Calculated properties

* Si dangling bond (three C back bonds) near the interface of SiO2 with the polar faces of 4H-SiC, 0.8 Å into the 4H-SiC from interface 1, the Si face, (0001), of 4H-SiC against SiO2, total charge 0, reaction: Si• + NH3 → Si-NH2 + H: LC-ωPBE (remark: one path at one site in one model; an end point may not be fully relaxed; the path dips below its start; not checked against measurements) ΔEIS vs. DB⁰ + NH3(g) 0.37 eV
* a Si dangling bond (backed by three O) near the interface of SiO2 on Si(001) (model 2), 2.6 Å into the amorphous SiO2 from interface 1, total charge 0, reaction: Si• + NH3 → Si-NH2 + H: HSE06 (remark: one path at one site in one model; the released atom ends up bonded, not free; an end point may not be fully relaxed; not checked against measurements) ΔEIS vs. DB⁰ + NH3(g) 0.47 eV
* a Si dangling bond (backed by three Si) near the interface of SiO2 on Si0.75Ge0.25(001) strained to Si, 0.8 Å into the Si0.75Ge0.25 from interface 2, total charge 0, reaction: Si• + NH3 → Si-NH2 + H: HSE06 (remark: one path at one site in one model; the bonds that change differ from those named; the released atom ends up bonded, not free; not checked against measurements) ΔEIS vs. DB⁰ + NH3(g) -0.38 eV, apparent activation energy relative to the separated neutral dangling bond and gas-phase NH3 1.42 eV